Formula	Symmetry	System	Method	Remark	Substitution energy [eV]
auricupride (AuCu₃)	-	substitutional zinc impurity at the copper site (Zn(Cu)), 1/24 substitution	BEEF-vdW	doubtful	-0.27
HfAuN	R3̄m, No. 166	substitutional silver impurity at the gold site (Ag(Au)), 1/8 substitution	PET-MAD-S 1.6 (machine-learned potential)	-	0.52
Sr₂MgIn₃Al₄	P4̄m2, No. 115	substitutional tin impurity at the aluminum site (Sn(Al)) (site 1 of 3), 1/16 substitution	PET-OMat-S (machine-learned potential)	-	0.03
Mn₂Co₂₁B₆	Fm3̄m, No. 225	substitutional aluminum impurity at the boron site (Al(B)), 1/6 substitution	PET-OMat-S (machine-learned potential)	-	2.25
LiP	P21/c	Sn substituting for P (4-fold site), 1 in 32	r2SCAN+D3(BJ)	doubtful: it includes the strain energy of another functional's geometry	1.57
InAl₅As₆	C2, No. 5	substitutional magnesium impurity at the indium site (Mg(In)), 1/4 substitution	PBEsol+D3	doubtful: it includes the strain energy of another functional's geometry	0.16
hexagonal YGaO₃	P6₃cm, No. 185	substitutional copper impurity at the gallium site (Cu(Ga)), 1/6 substitution	r2SCAN+rVV10	-	4.09
Mg₇Sn	I4/mmm, No. 139	substitutional bismuth impurity at the tin site (Bi(Sn)), 1/9 substitution	DFT (PBEsol)	-	0.13
aluminum titanate	Cmc2₁, No. 36	substitutional zinc impurity at the aluminum site (Zn(Al)) (site 1 of 2), 1/12 substitution	hybrid DFT (HSE06)	doubtful: it includes the strain energy of another functional's geometry	6.78
inverse perovskite Sc₃InN	-	substitutional lithium impurity at the indium site (Li(In)), 1/8 substitution	WC	doubtful: it includes the strain energy of another functional's geometry	2.45
Pb₇S₆Te	R3̄m, No. 166	substitutional arsenic impurity at the tellurium site (As(Te)), 1/4 substitution	DFT (PBEsol)	-	1.16
Y₃Ge₅	P6̄2c, No. 190	substitutional calcium impurity at the yttrium site (Ca(Y)), 1/12 substitution	DFT (PBEsol)	doubtful	0.86
Rb3FeO3	C2/m	Cd substituting for Fe, 1 in 4	DFT (r2SCAN)	-	2.35
layered hexagonal MgMoN₂	-	substitutional iron impurity at the molybdenum site (Fe(Mo)), 1/8 substitution	DFT (PBEsol)	-	3.84
Na₂PdS₂	Cmc2₁, No. 36	substitutional calcium impurity at the sodium site (Ca(Na)) (7-fold site), 1/12 substitution	DFT (LDA)	doubtful: it includes the strain energy of another functional's geometry	-1.54
Zr₄GaN₂S	P6̄m2, No. 187	substitutional bismuth impurity at the zirconium site (Bi(Zr)) (site 2 of 2), 1/16 substitution	r2SCAN-L	doubtful: it includes the strain energy of another functional's geometry	3.35